First-principles data

1. ZnInGaO4 [R3m], Er on Ga's site: DD-RSH-CAM (remark: this charge state isn't settled) magnitude of the Er displacement from its lattice site for defect charge +2 0.16 Å